First-principles data

Ag₈Cr (I4/mmm) by MACE-MPA-0 (machine-learned potential) -> shear modulus (Hill average) 29.16 GPa, Young's modulus (Hill average) 78.70 GPa, elastic constant C11 135.7 GPa, elastic constant C12 49.68 GPa, elastic constant C13 76.85 GPa, elastic constant C33 107.1 GPa
ZnHg₄Se₂Te₃ (R3m) by PET-OMat-S+D3(BJ) (machine-learned potential) -> shear modulus (Hill average) 13.30 GPa, Young's modulus (Hill average) 36.17 GPa, elastic constant C11 62.35 GPa, elastic constant C12 32.25 GPa, elastic constant C13 31.19 GPa, elastic constant C33 73.57 GPa
Nb₂P₃ (P6̄m2) by MACE-MPA-0 (machine-learned potential) -> shear modulus (Hill average) 78.92 GPa, Young's modulus (Hill average) 203.1 GPa, elastic constant C11 223.3 GPa, elastic constant C12 73.62 GPa, elastic constant C13 124.0 GPa, elastic constant C33 446.7 GPa
GaYN₂ (P4̄m2) by PET-OMAD-S (machine-learned potential) -> shear modulus (Hill average) 31.79 GPa, Young's modulus (Hill average) 88.48 GPa, elastic constant C11 240.2 GPa, elastic constant C12 71.77 GPa, elastic constant C13 106.3 GPa, elastic constant C33 177.8 GPa
SnHgAg₂TeSe₃ (Cm) by PET-OMat-S (machine-learned potential) -> shear modulus (Hill average) 13.12 GPa, Young's modulus (Hill average) 35.49 GPa, Poisson's ratio (Hill average) 0.352, longitudinal speed of sound in a polycrystal 3.067 km/s, transverse speed of sound in a polycrystal 1.464 km/s, elastic Debye temperature 156.9 K
Cd₄SO₃ (Cm) by PBEsol -> shear modulus (Hill average) 9.90 GPa, Young's modulus (Hill average) 27.75 GPa, highest zone-centre vibration of the computed cell 432.4 cm⁻¹, energy of mixing from CdS and CdO in the P63mc structure 51.78 meV/atom
GaPd₂Y₃ (P4/mmm) by PET-OMat-S (machine-learned potential) -> shear modulus (Hill average) 33.06 GPa, Young's modulus (Hill average) 86.89 GPa, elastic constant C11 118.6 GPa, elastic constant C12 57.11 GPa, elastic constant C13 58.27 GPa, elastic constant C33 116.2 GPa
ZnSnSbBi (R3m) by PET-OMat-S (machine-learned potential) -> shear modulus (Hill average) 14.49 GPa, Young's modulus (Hill average) 38.28 GPa, elastic constant C11 61.46 GPa, elastic constant C12 32.15 GPa, elastic constant C13 18.77 GPa, elastic constant C33 60.06 GPa
Al₅LaY₄ (P4/mmm) by PET-OMat-S (machine-learned potential) -> shear modulus (Hill average) 31.93 GPa, Young's modulus (Hill average) 81.55 GPa, elastic constant C11 74.21 GPa, elastic constant C12 53.73 GPa, elastic constant C13 53.56 GPa, elastic constant C33 79.04 GPa
Zn₄SSe₂Te (P4̄m2) by PET-OMat-S (machine-learned potential) -> shear modulus (Hill average) 26.66 GPa, Young's modulus (Hill average) 68.74 GPa, elastic constant C11 98.56 GPa, elastic constant C12 23.46 GPa, elastic constant C13 42.58 GPa, elastic constant C33 74.88 GPa
RhLaSi (P4/nmm) by SevenNet-0 (machine-learned potential) -> shear modulus (Hill average) 19.27 GPa, Young's modulus (Hill average) 52.25 GPa, elastic constant C11 109.0 GPa, elastic constant C12 67.82 GPa, elastic constant C13 45.05 GPa, elastic constant C33 57.62 GPa
Ba₃AsBr₃ (Pm3̄m) by PET-OMat-S (machine-learned potential) -> shear modulus (Hill average) 15.22 GPa, Young's modulus (Hill average) 37.77 GPa, elastic constant C11 60.98 GPa, elastic constant C12 5.98 GPa, elastic constant C44 10.01 GPa, Poisson's ratio (Hill average) 0.241
Sr3AgPd2Zn3Ga3 (Cm) by PET-MAD-S 1.6 (machine-learned potential) -> shear modulus (Hill average) 22.76 GPa, Young's modulus (Hill average) 59.82 GPa, highest zone-centre vibration of the computed cell 217.0 cm⁻¹, energy of mixing from SrPdZnGa and SrAgZnGa in the R3m structure 4.714 meV/atom, Poisson's ratio (Hill average) 0.314, longitudinal speed of sound in a polycrystal 3.762 km/s
In₃AlAsSb₃ (Pmm2) by PBEsol -> shear modulus (Hill average) 23.12 GPa, Young's modulus (Hill average) 59.67 GPa, Poisson's ratio (Hill average) 0.290, Vickers hardness (empirical estimate) 3.491 GPa, longitudinal speed of sound in a polycrystal 3.817 km/s, transverse speed of sound in a polycrystal 2.074 km/s
InGaS2 (C2/c) by PET-OMat-S+D3(BJ) (machine-learned potential) -> shear modulus (Hill average) 13.83 GPa, Young's modulus (Hill average) 34.86 GPa, highest zone-centre vibration of the computed cell 371.6 cm⁻¹, Poisson's ratio (Hill average) 0.260, longitudinal speed of sound in a polycrystal 3.091 km/s, transverse speed of sound in a polycrystal 1.761 km/s
HfGe2TiO8 (Cmmm) by r2SCAN -> shear modulus (Hill average) 130.1 GPa, Young's modulus (Hill average) 330.6 GPa, Poisson's ratio (Hill average) 0.271, longitudinal speed of sound in a polycrystal 7.897 km/s, transverse speed of sound in a polycrystal 4.426 km/s
Rb₄IBr₃F₄ (Amm2) by PET-MAD-S 1.6 (machine-learned potential) -> shear modulus (Hill average) 8.83 GPa, Young's modulus (Hill average) 23.39 GPa, highest zone-centre vibration of the computed cell 292.7 cm⁻¹, energy of mixing from RbBrF and RbIF in the I4/mmm structure -6.898 meV/atom, Poisson's ratio (Hill average) 0.325, longitudinal speed of sound in a polycrystal 2.940 km/s
MnCdTe₂ (Pmm2) by MACE-MPA-0 (machine-learned potential) (remark: not the ground state) -> shear modulus (Hill average) 12.85 GPa, Young's modulus (Hill average) 34.64 GPa, Poisson's ratio (Hill average) 0.348, longitudinal speed of sound in a polycrystal 3.307 km/s, transverse speed of sound in a polycrystal 1.598 km/s, elastic Debye temperature 163.7 K
GaB5P6 (P31m) by PET-MAD-S 1.6 (machine-learned potential) -> shear modulus (Hill average) 125.5 GPa, Young's modulus (Hill average) 295.4 GPa, highest zone-centre vibration of the computed cell 786.7 cm⁻¹, energy of mixing from GaP and BP in the P63mc structure 97.32 meV/atom, Poisson's ratio (Hill average) 0.176, Vickers hardness (empirical estimate) 18.96 GPa
InIr₂Ge (P4/mmm) by MACE-MPA-0 (machine-learned potential) -> shear modulus (Hill average) 51.58 GPa, Young's modulus (Hill average) 143.3 GPa, elastic constant C11 337.2 GPa, elastic constant C12 139.0 GPa, elastic constant C13 161.4 GPa, elastic constant C33 339.1 GPa
HgSiN₂ (I4̄2d) by PBEsol -> shear modulus (Hill average) 82.66 GPa, Young's modulus (Hill average) 216.0 GPa, elastic constant C11 276.3 GPa, elastic constant C12 139.3 GPa, elastic constant C13 150.3 GPa
AuLi₄NI₂ (Immm) by PBEsol+U -> shear modulus (Hill average) 15.76 GPa, Young's modulus (Hill average) 40.57 GPa, Poisson's ratio (Hill average) 0.287, longitudinal speed of sound in a polycrystal 3.262 km/s, transverse speed of sound in a polycrystal 1.781 km/s
Sc2Y (I4/mmm) by PET-OMAD-S (machine-learned potential) -> shear modulus (Hill average) 23.33 GPa, Young's modulus (Hill average) 59.60 GPa, elastic constant C11 81.68 GPa, elastic constant C12 16.13 GPa, elastic constant C13 35.47 GPa, elastic constant C33 63.38 GPa
Cu₂BeGeTeSe₃ (P1) by PET-OMat-S (machine-learned potential) -> shear modulus (Hill average) 29.63 GPa, Young's modulus (Hill average) 76.25 GPa, highest zone-centre vibration of the computed cell 452.6 cm⁻¹, energy of mixing from BeCu2GeTe4 and BeCu2GeSe4 in the I-4 structure 12.10 meV/atom, Poisson's ratio (Hill average) 0.287, longitudinal speed of sound in a polycrystal 4.289 km/s
InLuY₂O (P4/mmm) by SevenNet-l3i5 (machine-learned potential) -> shear modulus (Hill average) 38.08 GPa, Young's modulus (Hill average) 101.7 GPa, elastic constant C11 142.0 GPa, elastic constant C12 68.23 GPa, elastic constant C13 87.22 GPa, elastic constant C33 166.7 GPa
ZnCdMgO₃ (P3m1) by PBEsol -> shear modulus (Hill average) 28.59 GPa, Young's modulus (Hill average) 79.41 GPa, elastic constant C11 164.0 GPa, elastic constant C12 90.66 GPa, elastic constant C13 87.59 GPa
Au4Ag3 (I4/mmm) by EAM (force field) -> shear modulus (Hill average) 30.89 GPa, Young's modulus (Hill average) 85.60 GPa, elastic constant C11 181.1 GPa, elastic constant C12 85.08 GPa, elastic constant C13 112.1 GPa, elastic constant C33 141.8 GPa
WVTiSi₆ (Fmm2) by PET-MAD-S 1.6 (machine-learned potential) -> shear modulus (Hill average) 135.0 GPa, Young's modulus (Hill average) 319.6 GPa, Poisson's ratio (Hill average) 0.183, longitudinal speed of sound in a polycrystal 7.425 km/s, transverse speed of sound in a polycrystal 4.623 km/s, elastic Debye temperature 642.2 K
In₄PAsSb₂ (R3m) by PBEsol -> shear modulus (Hill average) 22.59 GPa, Young's modulus (Hill average) 58.85 GPa, elastic constant C11 82.81 GPa, elastic constant C12 35.45 GPa, elastic constant C13 29.32 GPa, elastic constant C33 93.08 GPa
CdAgCsTe₂ (I4̄m2) by PET-OMat-S+D3(BJ) (machine-learned potential) -> shear modulus (Hill average) 7.90 GPa, Young's modulus (Hill average) 21.33 GPa, elastic constant C11 48.16 GPa, elastic constant C12 14.25 GPa, elastic constant C13 15.10 GPa, elastic constant C33 31.19 GPa
AlGa₂SbAs₂ (Cm) by PET-OMAD-S (machine-learned potential) -> shear modulus (Hill average) 35.13 GPa, Young's modulus (Hill average) 87.96 GPa, Poisson's ratio (Hill average) 0.252, Vickers hardness (empirical estimate) 5.305 GPa, longitudinal speed of sound in a polycrystal 4.637 km/s, transverse speed of sound in a polycrystal 2.671 km/s
Ga₂AgTi (P4/mmm) by MACE-MPA-0 (machine-learned potential) -> shear modulus (Hill average) 51.23 GPa, Young's modulus (Hill average) 132.0 GPa, elastic constant C11 154.7 GPa, elastic constant C12 64.25 GPa, elastic constant C13 85.22 GPa, elastic constant C33 162.8 GPa